Simulation summary

Crystal, Theory, Remark, Result
melt-quenched amorphous Hf₀.₈La₀.₂Ox, r²SCAN with HSE06's shift, a learned potential made the glass, calculated Tauc gap 5.44 eV; refractive index (633 nm) 2.089
melt-quenched amorphous S₀.₄Te₀.₃₂Ge₀.₂₈, r²SCAN with HSE06's shift, a learned potential made the glass, refractive index (1550 nm) 2.837
amorphous N50B34Si16 at 3.116 g/cm³, r2SCAN meta-GGA, a learned potential made the glass, static dielectric constant 9.86
amorphous As5Se75Te20, r²SCAN+rVV10, a learned potential made the glass, density 4.605 g/cm³; Young's modulus of elasticity 13.4 GPa; CN_avg 2.12; mean bond length 2.471 angstrom; ΔE_form 0.0878 eV atom⁻¹
amorphous C0.73Si0.15H0.12 (2.847 g/cc), r²SCAN+rVV10, a learned potential made the glass, Young's modulus of elasticity 354 GPa; CN_avg 3.72; mean bond length 1.669 angstrom; ΔE_form 0.472 eV atom⁻¹; pressure P 12 GPa
amorphous Sb40As7Se53, r²SCAN+rVV10, a learned potential made the glass, density 5.241 g/cm³; Young's modulus of elasticity 19.3 GPa; CN_avg 2.57; mean bond length 2.646 angstrom; ΔE_form -0.144 eV atom⁻¹
melt-quenched amorphous La₀.₅Pb₀.₃₉Hf₀.₁₁Ox, r²SCAN+rVV10, a learned potential made the glass, density 7.408 g/cm³; Young's modulus of elasticity 58.5 GPa; average coordination number of the cations 5.28; mean bond length 2.369 angstrom; ΔE_form -2.85 eV atom⁻¹
melt-quenched amorphous silicon boron oxynitride (Si₀.₆₂B₀.₃₈O₁.₃₁₆N₀.₃₂₉), r2SCAN meta-GGA, a learned potential made the glass, static dielectric constant 4.31
amorphous Zn55Si28Sn17 oxide, r²SCAN+rVV10, a learned potential made the glass, density 4.797 g/cm³; Young's modulus of elasticity 91.7 GPa; average coordination number of the cations 4.46; mean bond length 1.915 angstrom; ΔE_form -2.08 eV atom⁻¹
melt-quenched amorphous S₀.₄Ge₀.₃₄As₀.₁₉Ga₀.₀₇, a learned potential, -, density 3.854 g/cm³; total atomic number density 40.98 atoms/nm³; ⟨CN⟩ 3.045
melt-quenched amorphous silicon aluminum oxynitride (Si₀.₈₅Al₀.₁₅O₁.₄N₀.₃₅), r²SCAN with HSE06's shift, a learned potential made the glass, calculated Tauc gap 5.63 eV; refractive index (633 nm) 1.622
melt-quenched amorphous Hf₀.₈₂Lu₀.₁₈Ox, r2SCAN meta-GGA, a learned potential made the glass, static dielectric constant 19.0
amorphous Ge11Te89, r²SCAN+rVV10, a learned potential made the glass, density 5.617 g/cm³; Young's modulus of elasticity 19.0 GPa; CN_avg 2.41; mean bond length 2.781 angstrom; ΔE_form 0.106 eV atom⁻¹
melt-quenched amorphous Ta₀.₅La₀.₄Hf₀.₁Ox, r²SCAN+rVV10, a learned potential made the glass, density 7.361 g/cm³; Young's modulus of elasticity 89.2 GPa; average coordination number of the cations 6.37; mean bond length 2.226 angstrom; ΔE_form -3.42 eV atom⁻¹
amorphous Si59.5Al40.5 oxynitride with 20% N, HSE06 hybrid DFT, a learned potential made the glass, calculated Eg (with band tails) 4.59 eV
melt-quenched amorphous Se₀.₃₆S₀.₃₅Sb₀.₂₉, r2SCAN meta-GGA, a learned potential made the glass, static dielectric constant 17.0
amorphous Ni44P25Pt16Au15, r2SCAN meta-GGA, a learned potential made the glass, density 11.75 g/cm³; CN_avg 10.8; mean bond length 2.581 angstrom; ΔE_form -0.275 eV atom⁻¹
melt-quenched amorphous S₀.₆₇₂Si₀.₁₈Se₀.₁₄₈, a learned potential, -, density 2.079 g/cm³; total atomic number density 32.72 atoms/nm³; ⟨CN⟩ 2.371
melt-quenched amorphous Bi₀.₆₁Si₀.₃₉Ox, r²SCAN+rVV10, a learned potential made the glass, density 6.627 g/cm³; Young's modulus of elasticity 51.8 GPa; average coordination number of the cations 4.81; mean bond length 2.085 angstrom; ΔE_form -2.05 eV atom⁻¹
amorphous Si78B22 oxynitride with 50% N, r²SCAN+rVV10, a learned potential made the glass, density 2.540 g/cm³; Young's modulus of elasticity 132 GPa; average coordination number of the cations 3.75; mean bond length 1.646 angstrom; ΔE_form -1.82 eV atom⁻¹
amorphous Si oxynitride with 33% N, r²SCAN with HSE06's shift, a learned potential made the glass, calculated Tauc gap 5.16 eV; refractive index (633 nm) 1.636
amorphous Ge25As20S55, a learned potential, -, density 3.035 g/cm³; total atomic number density 36.00 atoms/nm³; ⟨CN⟩ 2.693
melt-quenched amorphous silicon lanthanum aluminum oxynitride (Si₀.₅La₀.₃Al₀.₂O₀.₇N₀.₇), r2SCAN meta-GGA, a learned potential made the glass, static dielectric constant 14.1
amorphous C52B20N16Si12 at 3.275 g/cm³, r²SCAN+rVV10, a learned potential made the glass, Young's modulus of elasticity 525 GPa; CN_avg 3.92; mean bond length 1.637 angstrom; ΔE_form 0.146 eV atom⁻¹; pressure P 17 GPa